First-principles data

Compound & Symmetry & Case & Method & Calculated E$_{gap}$ [eV] \\
\hline
hexagonal O2 Rb1 Sc1 & P6$_3$/mmc & at 3 GPa & PBEsol & 3.38 \\
tetragonal C1 Ge1 Si2 & P-4m2 & -1% uniaxial strain along [100] & optB88-vdW & 0.00 \\
tetragonal Al1 Y1 Zr2 & P4/mmm & on the lattice of ScZr2Al & PBEsol & 0.00 \\
Ta2VB4 & Immm & - & HSEsol & 0.00 \\
orthorhombic Ag1 Ge1 Rh1 S4 & Imma & on the lattice of AgRhSnS4 & GW (G0W0@r²SCAN) & 1.30 \\
orthorhombic Ag1 Al1 Ta1 & Imma & - & rev-vdW-DF2 & 0.00 \\
tetragonal ordered Ge$_{0.5}$Si$_{0.5}$HfSb & P-4m2 & - & PBEsol & 0.00 \\
Zr6AlO & R-3 & - & mBEEF & 0.00 \\